Calculated properties

free-standing (111) slab of monoclinic (P21/c) ZrO₂ with 6 cation layers, bare, doped with 2 N for O and 1 O vacancy per 49 Å² cell, dopants in the second cation layer by r²SCAN+rVV10 (remark: not checked against measurements; includes a lasting rearrangement of the host; includes a move of the O vacancy to the surface) => dissolution energy of N from NH₃ with formation of H₂O 2.866 eV per N, doping-induced change in the vacuum level difference (dopant-side surface minus opposite surface) -0.68 eV
a free-standing (0001) film of 7 cation layers cut from wurtzite (P63mc) ZnO, 2×2 cell, with 2 × (OH⁻ added on the positive face and H⁺ added on the negative face), doped with 2 N for O and 1 O vacancy per 36 Å² cell, dopants in the middle layers by r²SCAN on r²SCAN+rVV10 geometries (remark: not checked against measurements; unsure, as the film's gap is nearly or fully closed in r2SCAN+rVV10) => dissolution energy of N from NH₃ with formation of H₂O 3.114 eV per N
free-standing (101) slab of tetragonal (P42/nmc) HfO₂ with 6 cation layers, indexed on a 3.6 × 3.6 × 5.2 Å cell, with 2 H2O taken up on each face, doped with 2 N for O and 1 O vacancy per 45 Å² cell, dopants in the middle layers by one-shot HSE06 on r²SCAN+rVV10 orbitals and geometries (remark: not checked against measurements) => dissolution energy of N from NH₃ with formation of H₂O 2.315 eV per N
free-standing β-Ga₂O₃ (100) slab (C2/m phase) with 6 cation layers, indexed on a 12.2 × 3.0 × 5.8 Å cell, 2×1 cell, bare, doped with 2 N for O and 1 O vacancy per 35 Å² cell, dopants in the outermost cation layer by PBEsol on r²SCAN+rVV10 geometries (remark: not checked against measurements) => dissolution energy of N from NH₃ with formation of H₂O 1.998 eV per N, doping-induced change in the vacuum level difference (dopant-side surface minus opposite surface) 0.62 eV
freestanding (001)-oriented antipolar Pbca Hf₀.₅Zr₀.₅O₂ thin film with a thickness of 6 cation layers, indexed on a 10.0 × 5.2 × 5.1 Å cell, Hf and Zr in alternate planes, bare, doped with 2 N for O and 1 O vacancy per 53 Å² cell, dopants in the middle layers by PBEsol on r²SCAN+rVV10 geometries (remark: not checked against measurements; the doped film is only metastable; includes a lasting rearrangement of the host; includes a rearrangement of a face) => dissolution energy of N from NH₃ with formation of H₂O 2.706 eV per N, vacuum-level step change abs(ΔE_vac(doped) − ΔE_vac(undoped)) 0.44 eV